Calculated properties

RPBE ΔSCF on r²SCAN+rVV10 geometries predicts that a C atom (in C8H13Pt; bonded to H and 2 C, and to 3 Mo of the surface; one of 2 alike) of the adsorbed product of the step Pt(MeCp)Me3 → Pt(MeCp)Me2* + Me* on clean (110) surface of molybdenum (adsorbate coverage of 0.89 per nm²) (remark: not checked against measurements; the product may have lower forms) has a core-level C 1s binding-energy shift (relative to C bonded to H, 2 C and Pt in gaseous Pt(MeCp)Me3, 1.43, 1.43 and 2.33 Å from its heavy neighbours, after adding the adsorbate-free surface's work function) of -1.10 eV. PBEsol ΔSCF on r²SCAN+rVV10 geometries gives a C atom (bonded to 3 H and Si; one of 2 alike) of intact adsorbed SiMe2Cl2 on bare (100)-oriented silicon surface with asymmetric dimers in a primitive (2×2) pattern (adsorbate coverage of 0.85 per nm²) (remark: not checked against measurements; at best metastable, as a reacted form is lower) a core-level C 1s binding-energy shift (relative to C bonded to 3 H and Si in gaseous SiMe2Cl2) of -0.72 eV. PBEsol ΔSCF on r²SCAN+rVV10 geometries gives a C atom (bonded to 3 H and C) of intact adsorbed EtSH on Ir(111) slab with a p(2×2) array of O adatoms in threefold fcc positions (¼ monolayer) (adsorbate coverage of 0.98 per nm²) (remark: not checked against measurements; the hole is probably overscreened in this small cell) a core-level C 1s binding-energy shift (relative to C bonded to 3 H and C in gaseous EtSH, after adding the adsorbate-free surface's work function) of -0.02 eV. r²SCAN ΔSCF on r²SCAN+rVV10 geometries predicts that a C atom (bonded to 3 H and C) of intact adsorbed EtI on amorphous HfO2 with 6.7 OH per nm² (coverage 0.84 per nm²) (remark: not checked against measurements; one small patch, and a learned potential made the glass) has a core-level C 1s binding-energy shift (relative to C bonded to 3 H and C in gaseous EtI) of -1.20 eV, an initial-state part of the C 1s shift (relative to C bonded to 3 H and C in gaseous EtI) of -0.11 eV and a final-state (screening) part of the C 1s shift (relative to C bonded to 3 H and C in gaseous EtI) of -1.09 eV. PBEsol ΔSCF on r²SCAN+rVV10 geometries gives a C atom (in CH3; bonded to 3 H, and to 2 Ru of the surface) of reacted SiMe3Cl (split into C2H6Si (on Ru), CH3 (on Ru) and Cl (on Al and Ru)) on clean (110)-oriented RuAl surface (adsorbate coverage of 1.00 per nm²) (remark: not checked against measurements; other products may be lower) a C 1s XPS chemical shift vs. C bonded to 3 H and Si in TMCS vapor with the work function of the adsorbate-free surface added of -1.43 eV. PBEsol ΔSCF on r²SCAN+rVV10 geometries gives a C atom (bonded to H and 2 C) of intact adsorbed MgCp2 on clean (111) surface of rhodium (adsorbate coverage of 1.01 per nm²) (remark: not checked against measurements; partly dissociated, with a bond stretched by over 18%; at best metastable, as a reacted form is lower) a core-level C 1s binding-energy shift (relative to C bonded to H, 2 C and Mg in gaseous MgCp2, after adding the adsorbate-free surface's work function) of -0.78 eV. PBEsol ΔSCF on r²SCAN+rVV10 geometries predicts that a C atom (bonded to 3 H and Al) of intact adsorbed AlMe2Cl on bare β-Si3N4(0001) (coverage 0.67 per nm²) (remark: not checked against measurements; the surface is metastable, as it has a lower form; at best metastable, as a reacted form is lower) has a C 1s core-level shift with respect to C bound to 3 H and Al in gaseous dimethylaluminum chloride of 0.19 eV. PBEsol ΔSCF on r²SCAN+rVV10 geometries gives a C atom (bonded to 3 H and N; one of 2 alike) of intact adsorbed SiMe3(NMe2) on clean α-Al2O3(0001) surface (adsorbate coverage of 0.73 per nm²) (remark: not checked against measurements) a C 1s binding energy shift vs. C bound to 3 H and N in gas-phase DMATMS of -0.14 eV. r²SCAN ΔSCF on r²SCAN+rVV10 geometries gives a C atom (in C2H5Al; bonded to 3 H and C) of the adsorbed product of the step O-H* + O-AlEt2* → (O)2AlEt* + C2H6 (earlier: AlEt3 monomer binds at O-H and loses Et as C2H6) on non-crystalline SiO2 carrying 4.1 OH per nm² of surface (adsorbate coverage of 0.69 per nm²) (remark: not checked against measurements; one small patch, and a learned potential made the glass; the surface is metastable, as it has a lower form; the product may have lower forms) a C 1s core-level shift with respect to C bound to 3 H and one C in gas-phase triethylaluminum of 0.18 eV, an initial-state part of the C 1s shift (relative to C bonded to 3 H and C in gaseous AlEt3) of 0.59 eV and a final-state (screening) part of the C 1s shift (relative to C bonded to 3 H and C in gaseous AlEt3) of -0.41 eV. PBEsol ΔSCF on r²SCAN+rVV10 geometries predicts that a C atom (bonded to 2 H, C and Al, and to Cu of the surface) of intact adsorbed AlEt3 on clean (111) surface of copper (adsorbate coverage of 1.14 per nm²) (remark: not checked against measurements) has a core-level C 1s binding-energy shift (relative to C bonded to 2 H, C and Al in gaseous AlEt3, after adding the adsorbate-free surface's work function) of -0.83 eV. RPBE ΔSCF on r²SCAN+rVV10 geometries gives a C atom (bonded to 3 F and C; C-F 1.35 Å, C-C 1.52 Å) of intact adsorbed hexafluoroacetylacetone (enol) on clean (0001) surface of ruthenium (adsorbate coverage of 0.99 per nm²) (remark: not checked against measurements) a core-level C 1s binding-energy shift (relative to C bonded to 3 F and C in gaseous Hhfac, 1.32, 1.34, 1.35 and 1.54 Å from its heavy neighbours, after adding the adsorbate-free surface's work function) of -2.59 eV. PBEsol ΔSCF on r²SCAN+rVV10 geometries gives a C atom (in C9H21O6Ti; bonded to 2 O and 2 C) of the adsorbed product of the step O-Ti(OiPr)3* + O3 → O-Ti(OiPr)2(OCMe2-OOOH)* (earlier: Ti(OiPr)4 binds at O-H and loses OiPr as iPrOH) on hydroxylated anatase TiO2(001) surface (4.7 terminal OH/nm²) (adsorbate coverage of 0.78 per nm²) (remark: not checked against measurements; the real surface's full reconstruction is left out; the product may have lower forms) a core-level C 1s binding-energy shift (relative to C bonded to H, O and 2 C in gaseous Ti(OiPr)4) of 1.22 eV. RPBE ΔSCF on r²SCAN+rVV10 geometries predicts that a C atom (bonded to 3 C) of intact adsorbed Pt(MeCp)Me3 on pristine (010) facet of Pnma NiSi (smallest lattice constant b) (adsorbate coverage of 0.89 per nm²) (remark: not checked against measurements; the thin slab distorts; the surface is metastable, as it has a lower form; partly dissociated, with a bond stretched by over 18%; at best metastable, as a reacted form is lower) has a core-level C 1s binding-energy shift (relative to C bonded to 3 C and Pt in gaseous Pt(MeCp)Me3, after adding the adsorbate-free surface's work function) of -1.52 eV. r²SCAN ΔSCF on r²SCAN+rVV10 geometries predicts that a C atom (in C2H3O; bonded to 3 H and C) of reacted acetic acid (split into C2H3O (on Al and Ni) and OH (on Al and Ni)) on clean (110)-oriented NiAl surface (adsorbate coverage of 1.08 per nm²) (remark: not checked against measurements; other products may be lower) has a C 1s binding energy shift with respect to C bound to 3 H and another C in gaseous AcOH (adsorbate-free surface's work function added) of -1.91 eV, a C 1s core-level shift in the initial-state approximation (referenced to C bonded to 3 H and C in gas-phase AcOH, with the pre-adsorption work function added) of 0.61 eV and a final-state contribution ΔE_final to the C 1s BE shift from C bonded to 3 H and C in gaseous AcOH (vacuum-referenced by adding the adsorbate-free surface's work function) of -2.52 eV. r²SCAN ΔSCF predicts that a substitutional arsenic dopant next to the hydrogen interstitial (As_{C}–H_{i}) in cubic diamond (carbon) (charge 0, atom: C with 4 C at 1.52 to 1.56 Å, 2.7 Å from the defect) (remark: such values missed their lab check) has a C 1s XPS chemical shift relative to the defect-free host of 0.17 eV, an initial-state C 1s binding-energy shift with respect to the pristine crystal of 0.19 eV and a final-state term of the C 1s CLS (referenced to the defect-free bulk) of -0.02 eV. RPBE ΔSCF on r²SCAN+rVV10 geometries gives a C atom (bonded to H, N and C; one of 2 alike) of intact adsorbed pyridine on uncovered (111) face of CoSi2 with a terminal silicon–cobalt–silicon trilayer (adsorbate coverage of 0.91 per nm²) (remark: not checked against measurements) a core-level C 1s binding-energy shift (relative to C bonded to H, N and C in gaseous pyridine, after adding the adsorbate-free surface's work function) of -1.09 eV.